Crystal; Symmetry; Case; Method; Cleavage energy [J m⁻²]
As1 P1; R-3m, rhombohedral; atomically thin sheet, 3 monolayers; r²SCAN+D3(BJ); 0.49